Computed values

- Sc₂IrCo(110) surface [Fm-3m], 8.9 Å thick layer: PBEsol surface energy per unit area 2.01 J m-2
- Y6Au4AlGa [I4/mmm]: PET-MAD-S 1.6 (machine-learned potential) K_0 76 GPa
- Sc₄AsTe₄(010) surface [C2/m], 8.0 Å thick layer: PBEsol electronic density of states near the Fermi level (within about 0.2 eV) 0.466 states/eV per atom
- GaAl3As2PBi [Cm]: r2SCAN directionally averaged hole effective mass (harmonic mean) 0.193 m0, VRH shear modulus G 40.53 GPa, isotropic Young's modulus in the Voigt–Reuss–Hill (VRH) scheme 101.4 GPa, mixing energy relative to GaAl₃P₃Bi and GaAl₃As₃Bi in the R3m structure 2.487 meV per atom, Voigt-Reuss-Hill Poisson ratio ν_VRH 0.251, longitudinal wave velocity of the polycrystalline aggregate 5.137 km/s
- Ba₂SrAu₆(10-10) surface [P6/mmm], 7.1 Å thick layer: HISS calculated E_g 0.00 eV
- Rb₂BaSn₂Se₄(010) surface [C2/m], 8.5 Å thick layer: r2SCAN E_vac − E_CBM 2.40 eV
- Zn₆S₂Se₃Te [P-4m2], neutral vacant Se site (site 2 of 2), 24-atom host supercell: r2SCAN0+SOC calculated largest energy gap near the Fermi level 2.791 eV, calculated electronic gap between occupied and empty levels 2.791 eV
- LiCNS(010) surface [Pnma], 3.6 Å thick layer: HSE06 calculated E_g 5.76 eV
- In₄Al₃As₆Sb [Cm], neutral vacant As site (site 2 of 6), 42-atom host supercell: r2SCAN average outward breathing displacement of the defect's nearest neighbours -0.381 Å, largest displacement of a host atom 0.463 Å
- BaV2P2 [I4/mmm], Cr substituting for V, 1 in 10: PET-OMat-S (machine-learned potential) ΔE_sub 0.49 eV
- CdSe [Pmmn], As dopant on a Se site (site 1 of 2), on 1 of 12 sublattice sites: PBEsol calculated largest energy gap near the Fermi level 0.418 eV, calculated electronic gap between occupied and empty levels 0.000 eV; vs experiment: undoped CdSe (P63mc): band gap 1.8 eV (295 K)
- ScRu₂Ge₂ [I4/mmm], neutral vacant Ru site, 25-atom host supercell: r2SCAN average outward breathing displacement of the defect's nearest neighbours -0.261 Å, largest displacement of a host atom 0.267 Å
- Ge₈SSe₂Te₅ [Pm], neutral Se antisite on the Te site (site 5 of 5), 32-atom simulation cell, with respect to the elemental phases: PBEsol formation energy -0.25 eV
- MgTaPt₂(110) surface [P4/mmm], 6.1 Å thick layer: HSE06 (remark: doubtful) electronic density of states near the Fermi level (within about 0.2 eV) 0.447 states/eV per atom
- GdLuTi₄Ir₄ [Cmmm]: SevenNet-0 (machine-learned potential) (remark: doubtful: it relaxed to a cell whose proportions differ from the given one's by over 8%) mean atomic volume 19.0 Å³/atom
- CsRbCu2F6 [I422]: r2SCAN (remark: doubtful: two programs disagree under PBEsol) lattice parameter a 6.253 Å